First-principles data

LaMnRuP2 (lanthanum manganese ruthenium phosphide) [F222] was studied in r²SCAN, where its formation energy per atom equals -0.99 eV/atom.
Pb2CdI6 (lead cadmium iodide) [P-31m] was studied in r2SCAN+rVV10, where its formation energy per atom equals -0.98 eV/atom.
Within r²SCAN, Fr2PtF6 (francium platinum fluoride) [Fm-3m] is found to have a formation energy per atom of -2.36 eV/atom.
Within LDA, Cd2Pb3SnS6 (cadmium lead tin sulfide) [P3m1] (remark: doubtful: it includes the strain energy of another functional's geometry) is found to have a formation energy per atom of -0.72 eV/atom.
MoPtTe4 [P-6m2] was studied in LDA (remark: doubtful: it includes the strain energy of another functional's geometry), where its formation energy per atom equals -0.15 eV/atom.
Within HSE, Zr2TiCrS8 (zirconium titanium chromium sulfide) [P-3m1] (remark: doubtful: it includes the strain energy of another functional's geometry) is found to have a formation energy per atom of -1.31 eV/atom.
Zn2PtO4 [Imma] (Imma order with 46% unlike pairs) was studied in HSE (remark: doubtful: it includes the strain energy of another functional's geometry), where its formation energy per atom equals -0.84 eV/atom.
Rh3Ni3Ru2Al8 intermetallic [P4/mmm] was studied in r²SCAN, where its formation energy per atom equals -0.90 eV/atom.
Within SevenNet-l3i5 (machine-learned potential), Al4Ti3C6 [R-3m] is found to have a formation energy per atom of -0.44 eV/atom.
Fe2PtAl3 [P4/mmm] was studied in GGA-PBEsol, where its formation energy per atom equals -0.59 eV/atom.
V2Ir intermetallic [Fd-3m] was studied in MACE-MPA-0 (machine-learned potential), where its formation energy per atom equals -0.27 eV/atom.
C17H15PO4 [P1] was studied in HSE06+D3(BJ) (remark: doubtful: it includes the strain energy of another functional's geometry), where its formation energy per atom equals -0.23 eV/atom.
TiCo2PdSi4 (titanium cobalt palladium silicide) [Pm] was studied in OFR2 (remark: doubtful: it includes the strain energy of another functional's geometry), where its formation energy per atom equals -0.39 eV/atom.
Within r2SCAN-L, Ir2Co7Ni [P3m1] (remark: doubtful: it includes the strain energy of another functional's geometry) is found to have a formation energy per atom of 0.07 eV/atom.
Fe7Ni intermetallic [I4/mmm] was studied in r²SCAN, where its formation energy per atom equals -0.05 eV/atom.
BaOsSbO6 [P312] was studied in GGA-PBEsol, where its formation energy per atom equals -1.73 eV/atom.
LiSe8 [Cm] was studied in HSE (remark: doubtful: it includes the strain energy of another functional's geometry), where its formation energy per atom equals -0.01 eV/atom.
Within r²SCAN, Bi3O4Cl [P4/mmm] is found to have a formation energy per atom of -1.37 eV/atom.
AgMg5 intermetallic [I4/mcm] was studied in TM (remark: doubtful: it includes the strain energy of another functional's geometry), where its formation energy per atom equals 0.04 eV/atom.
Within HSE, Sn6Ge5Pb [P3m1] (remark: doubtful: it includes the strain energy of another functional's geometry) is found to have a formation energy per atom of 0.16 eV/atom.
Within PET-OMat-S (machine-learned potential), Au2Si (gold silicide) [Fm-3m] is found to have a formation energy per atom of -0.01 eV/atom.
Within MS0, ScRhGeAl4 [P4/mmm] is found to have a formation energy per atom of -0.61 eV/atom.
Within r²SCAN, CaZrN2O8 [P-3] is found to have a formation energy per atom of -1.38 eV/atom.
Ti5Fe intermetallic [Cmmm] was studied in r²SCAN, where its formation energy per atom equals -0.04 eV/atom.